Simulation summary

- N_O-H complex near the a-Al2O3/a-In3GaZn2O8 interface, 6.9 Å into the amorphous In3GaZn2O8 from interface 1: HSE06 (remark: one site in one model; includes a wider rearrangement of the stack; an unsure charge correction; its depth differs with its charge; not checked against measurements) H dissociation energy to interstitial H 5.3 Å into a-In3GaZn2O8, EF at the VBM of a-In3GaZn2O8 -0.27 eV, EB, positive when bound, relative to interstitial H 5.3 Å deep in amorphous In3GaZn2O8, EF at the centre of the amorphous In3GaZn2O8 gap -0.27 eV